{"formula": "Nb7Pt", "sg": "R-3m, #166", "case": "Au_Pt defect, substituted fraction x = 1/4", "xc": "DFT-r2SCAN", "unit cell dimension a [Å]": 9.337, "lattice parameter c [Å]": 11.21, "average bond length at the dopant site (14 nearest neighbors) [Å]": 3.051, "change in average atomic volume [%]": 0.480}
{"formula": "KLiPdCl6", "sg": "P312, #149", "case": "(11-20) surface plane, film 6.3 angstroms in thickness", "xc": "HISS", "IP [eV]": 8.6}
{"formula": "BaSrPt8B2", "sg": "P6/mmm, #191", "xc": "HISS", "average DOS within approximately ±0.4 eV of the Fermi level [states/eV per atom]": 0.335}
{"formula": "MnPd14Ag", "sg": "P4/mmm, #123", "case": "neutral O_i defect, 32-atom simulation cell", "xc": "DFT-r2SCAN", "maximum host-atom displacement Δr_max [Å]": 0.269}
{"formula": "K4AgAuP2", "sg": "C2/m", "case": "neutral P vacancy, 32-atom cell", "xc": "r2SCAN+D3(BJ)", "total magnetic moment per cell [Bohr magnetons]": 0.901, "highest spin moment of any atom [Bohr magnetons]": 0.047}
{"formula": "Ti3NbRu3Co", "sg": "Amm2, #38", "case": "neutral V_Co defect, 32-atom simulation cell", "xc": "DFT-r2SCAN", "average outward displacement of the defect's nearest neighbors [Å]": -0.017, "maximum host-atom displacement Δr_max [Å]": 0.065}
{"formula": "RuN2", "sg": "Pnnm", "case": "(001) surface, 5.3 Å film", "xc": "DFT-HSE06", "remark": "doubtful", "calculated energy band gap [eV]": 0.4}
{"formula": "TiBi2", "sg": "Fddd, #70", "case": "(100) surface plane, film 8.6 angstroms in thickness", "xc": "rev-vdW-DF2", "work function [eV]": 4.3}
{"formula": "Ta3NbW2Ru2", "sg": "Pmm2, #25", "case": "neutral W_Ta defect (site 1 of 3), 32-atom simulation cell", "xc": "DFT-r2SCAN", "average outward displacement of the defect's nearest neighbors [Å]": -0.016, "maximum host-atom displacement Δr_max [Å]": 0.026}
{"formula": "spinel MgSc2Se4", "sg": "Fd-3m", "xc": "DFT-PBEsol", "heat of formation [eV per atom]": -1.6}
{"formula": "Zr2Ir2Cu2AlGa", "sg": "P-4m2, #115", "xc": "DFT-r2SCAN", "average DOS within approximately ±0.4 eV of the Fermi level [states/eV per atom]": 0.586, "alloy formation enthalpy from the F-43m parent compounds ZrIrCuAl and ZrIrCuGa [meV/atom]": -1.281}
{"formula": "RuB2", "sg": "Pmmn", "case": "Y substituting for Ru, 1 in 8", "xc": "DFT-HSE06", "energy of substitution [eV]": 3.9}
{"formula": "MgSc2Zn", "sg": "P4/mmm, #123", "case": "neutral V_Mg defect, relative to the pure elements, supercell of 32 atoms", "xc": "DFT-HSE06", "remark": "doubtful: it includes the strain energy of another functional's geometry", "E_f [eV]": 1.7}
{"formula": "LaCu2Zn4", "sg": "I4/mmm, #139", "case": "Y_La defect, substituted fraction x = 1/4", "xc": "DFT-PBEsol", "energy of substitution [eV]": -0.3}
{"formula": "Cd8S5SeTe2", "sg": "Pmm2", "case": "P substituting for Te, 1 in 4", "xc": "HISS", "remark": "doubtful", "calculated largest eigenvalue gap in the neighborhood of the Fermi level [eV]": 1.071, "total magnetic moment per cell [Bohr magnetons]": 1}
{"formula": "CsRbO2Cl", "sg": "Cm, #8", "case": "(010) surface plane, film 7.3 angstroms in thickness", "xc": "DFT (LDA)", "remark": "doubtful: the cells may differ in a second way, such as a distortion that only some of them made, so their differences needn't come from the stated change", "average DOS within approximately ±0.2 eV of the Fermi level [states/eV per atom]": 1.053}